Computed values

* TiSi2 (space group Fddd), Nb migration by the interstitial mechanism, axes a < b < c: PBEsol on r2SCAN geometries (remark: not checked against measurements; a lower, disordered structure isn't counted) migration barrier (along [101]) 1.58 eV, migration barrier (in all three dimensions) 1.72 eV, solution energy at the highest saddle (against bulk Nb) 4.43 eV, energy of the true interstitial above the lowest form, where it takes a host atom's site 0.31 eV, migration barrier as a true interstitial, never resting on a host atom's site 1.41 eV
* copper (space group #225), (557) slab, unreconstructed, vicinal to (111): GGA-PBEsol (remark: not checked against measurements) work function 4.77 eV; vs experimental value: Cu (Fm-3m): work function 4.59 eV
* amorphous mixed oxide of indium, gallium and zinc in the atomic proportions 4:1:1, O atom (neighbours Ga at 1.82 Å (which has 4 O), Zn at 2.07 Å (5 O), In at 2.10 Å (6 O); 2.65 Å from the defect) at interstitial H (charge -1; as H on metal; nearest metals In at 1.7 Å, In at 2.1 Å, In at 3.1 Å, Ga at 3.2 Å and Ga at 3.4 Å): r²SCAN (remark: not checked against measurements; a learned potential made the glass; usually not the lowest form at this charge; without the cell's charged background, about 0.2 eV higher per unit of positive charge; with the core hole its sign may differ) initial-state O 1s binding-energy shift (relative to its element's mean in the defect-free film) -0.28 eV, initial-state O 1s binding-energy shift (relative to the same atom without the defect) -0.46 eV
* the reaction Ir(CH2CHCH2)2* → Ir(CH2CHCH2)(CH2CHCH)* + H* on Al/Ir-terminated IrAl(110): harmonic transition-state theory on RPBE//rev-vdW-DF2 log10 of the backward rate constant in s⁻¹ (300 °C, per site at unit coverages) 3.0